Simulation summary

Compound, Symmetry, Case, Functional, Smallest gallium–arsenic separation at maximum stress between atoms that were neighbours at zero strain [Å], Maximum Ga–As bond length at peak stress (bonds as defined in the unstrained crystal) [Å], Smallest manganese–arsenic separation at maximum stress between atoms that were neighbours at zero strain [Å], Maximum Mn–As bond length at peak stress (bonds as defined in the unstrained crystal) [Å]
GaAs, F-43m, "ordered alloy with Mn on 1 of 8 Ga sites, neutral Ga7MnAs8 cell of symmetry F-43m, in tension along [111], other stresses relaxed", DFT (r2SCAN), 2.45, 2.89, 2.54, 2.71